DFT results

According to ωB97M-V without VV10//ωB97X-D3(BJ), gaseous V(OH)(OEt)3 (name: triethoxo(hydroxo)vanadium) (remark: not checked against measurements) has a mean static electronic polarisability of 19.6 Å^3.
According to ωB97M-V without VV10//ωB97X-D3(BJ), gaseous CoCp(C4H6) (name: (butadiene)(cyclopentadienyl)cobalt) (remark: not checked against measurements) has a mean static electronic polarisability of 18.3 Å^3.
At the ωB97M-V without VV10//ωB97X-D3(BJ) level, gaseous Y(iPr-fmd)3 (name: tris(N,N'-diisopropylformamidinato)yttrium) (remark: not checked against measurements) shows a mean static electronic polarisability of 50.8 Å^3.